{"formula": "Ba2LaAlS5", "sg": "Cmc21", "xc": "r2SCAN+rVV10", "mean phonon frequency (Ba) [cm-1]": 89, "mean phonon frequency (La) [cm-1]": 115, "mean phonon frequency (Al) [cm-1]": 304, "mean phonon frequency (S) [cm-1]": 214}
{"formula": "cubic Ru2ZrGe", "sg": "Fm-3m, no. 225", "xc": "r²SCAN", "mean phonon frequency [cm-1]": 183, "Debye temperature of the mean phonon frequency [K]": 351, "widest phonon gap [cm-1]": 0, "zero point energy [meV/atom]": 34.1, "isochoric specific heat at 298 K [J/(g K)]": 0.255}
{"formula": "LiTaF6", "sg": "R-3", "xc": "r²SCAN", "mean phonon frequency (Li) [cm-1]": 332, "mean phonon frequency (Ta) [cm-1]": 178, "mean phonon frequency (F) [cm-1]": 313}
{"formula": "tetragonal Zr2Pt2InSb", "sg": "I-42d, no. 122", "xc": "r²SCAN", "mean phonon frequency (Zr) [cm-1]": 180, "mean phonon frequency (Pt) [cm-1]": 118, "mean phonon frequency (In) [cm-1]": 141, "mean phonon frequency (Sb) [cm-1]": 146}
{"formula": "LaZnSbO", "sg": "P4/nmm", "xc": "r²SCAN", "mean phonon frequency [cm-1]": 173, "Debye temperature of the mean phonon frequency [K]": 332, "widest phonon gap [cm-1]": 51, "zero point energy [meV/atom]": 32.2, "isochoric specific heat at 298 K [J/(g K)]": 0.270}
{"formula": "tetragonal Cu2MnGaSe4", "sg": "I-4, no. 82", "xc": "r²SCAN", "mean phonon frequency (Cu) [cm-1]": 130, "mean phonon frequency (Mn) [cm-1]": 172, "mean phonon frequency (Ga) [cm-1]": 167, "mean phonon frequency (Se) [cm-1]": 154}
{"formula": "triclinic CaZnFe(AsO4)2(O2)", "sg": "P-1, no. 2", "xc": "r2SCAN+U", "mean phonon frequency (Ca) [cm-1]": 168, "mean phonon frequency (Zn) [cm-1]": 168, "mean phonon frequency (Fe) [cm-1]": 238, "mean phonon frequency (As) [cm-1]": 324, "mean phonon frequency (O) [cm-1]": 455}
{"formula": "orthorhombic caesium zirconate", "sg": "Cmcm, no. 63", "xc": "r²SCAN", "mean phonon frequency (Cs) [cm-1]": 68, "mean phonon frequency (Zr) [cm-1]": 236, "mean phonon frequency (O) [cm-1]": 356}
{"formula": "Hg3S2F2", "sg": "I213", "xc": "r²SCAN", "mean phonon frequency (Hg) [cm-1]": 71, "mean phonon frequency (S) [cm-1]": 277, "mean phonon frequency (F) [cm-1]": 138}
{"formula": "orthorhombic ordered Cs0.75Na0.25Pb", "sg": "Cmcm, no. 63", "xc": "r²SCAN", "mean phonon frequency (Cs) [cm-1]": 43, "mean phonon frequency (Na) [cm-1]": 133, "mean phonon frequency (Pb) [cm-1]": 62}
{"formula": "triclinic Na2Cu2Si4O11", "sg": "P-1, no. 2", "xc": "r²SCAN", "mean phonon frequency (Na) [cm-1]": 186, "mean phonon frequency (Cu) [cm-1]": 215, "mean phonon frequency (Si) [cm-1]": 595, "mean phonon frequency (O) [cm-1]": 510}
{"formula": "InHfSbO6", "sg": "P-31c", "xc": "r²SCAN", "mean phonon frequency (In) [cm-1]": 158, "mean phonon frequency (Hf) [cm-1]": 153, "mean phonon frequency (Sb) [cm-1]": 241, "mean phonon frequency (O) [cm-1]": 460}
{"formula": "tetragonal Ba2HfSe2S2", "sg": "I4/mmm, no. 139", "xc": "r2SCAN+rVV10", "mean phonon frequency (Ba) [cm-1]": 77, "mean phonon frequency (Hf) [cm-1]": 118, "mean phonon frequency (Se) [cm-1]": 113, "mean phonon frequency (S) [cm-1]": 231}
{"formula": "AgCuS", "sg": "Cmcm", "xc": "r²SCAN", "mean phonon frequency (Ag) [cm-1]": 75, "mean phonon frequency (Cu) [cm-1]": 120, "mean phonon frequency (S) [cm-1]": 263}
{"formula": "BaIrIn4", "sg": "Pmma", "xc": "r²SCAN", "mean phonon frequency (Ba) [cm-1]": 84, "mean phonon frequency (Ir) [cm-1]": 105, "mean phonon frequency (In) [cm-1]": 104}
{"formula": "cubic Ba2SrSeO6", "sg": "Fm-3m, no. 225", "xc": "r²SCAN", "mean phonon frequency (Ba) [cm-1]": 95, "mean phonon frequency (Sr) [cm-1]": 178, "mean phonon frequency (Se) [cm-1]": 324, "mean phonon frequency (O) [cm-1]": 406}
{"formula": "hexagonal Cs3B6H12S4Br", "sg": "P63mc, no. 186", "xc": "r²SCAN", "mean phonon frequency (Cs) [cm-1]": 50, "mean phonon frequency (B) [cm-1]": 624, "mean phonon frequency (H) [cm-1]": 1362, "mean phonon frequency (S) [cm-1]": 312, "mean phonon frequency (Br) [cm-1]": 71}
{"formula": "monoclinic molybdenum ferrite", "sg": "C2/m, no. 12", "xc": "r2SCAN+U", "mean phonon frequency (Fe) [cm-1]": 237, "mean phonon frequency (Mo) [cm-1]": 218, "mean phonon frequency (O) [cm-1]": 434}
{"formula": "monoclinic Y2NiRhO6", "sg": "P21/c, no. 14", "xc": "r2SCAN+U", "mean phonon frequency (Y) [cm-1]": 172, "mean phonon frequency (Ni) [cm-1]": 232, "mean phonon frequency (Rh) [cm-1]": 257, "mean phonon frequency (O) [cm-1]": 420}
{"formula": "YCoTeO6", "sg": "P-31c", "xc": "r2SCAN+U", "mean phonon frequency (Y) [cm-1]": 171, "mean phonon frequency (Co) [cm-1]": 352, "mean phonon frequency (Te) [cm-1]": 263, "mean phonon frequency (O) [cm-1]": 486}
{"formula": "orthorhombic Ag2CdSiTe2Se2", "sg": "Fmm2, no. 42", "xc": "r2SCAN+rVV10", "mean phonon frequency (Ag) [cm-1]": 78, "mean phonon frequency (Cd) [cm-1]": 88, "mean phonon frequency (Si) [cm-1]": 330, "mean phonon frequency (Te) [cm-1]": 112, "mean phonon frequency (Se) [cm-1]": 146}
{"formula": "Ni2GeO4", "sg": "Fd-3m", "xc": "r2SCAN+U", "mean phonon frequency (Ni) [cm-1]": 237, "mean phonon frequency (Ge) [cm-1]": 295, "mean phonon frequency (O) [cm-1]": 484}
{"formula": "KCuHfS3", "sg": "Cmcm", "xc": "r²SCAN", "mean phonon frequency (K) [cm-1]": 109, "mean phonon frequency (Cu) [cm-1]": 131, "mean phonon frequency (Hf) [cm-1]": 105, "mean phonon frequency (S) [cm-1]": 254}
{"formula": "monoclinic potassium azidotetrazolate", "sg": "P21/c, no. 14", "xc": "r²SCAN", "mean phonon frequency (K) [cm-1]": 109, "mean phonon frequency (C) [cm-1]": 940, "mean phonon frequency (N) [cm-1]": 676}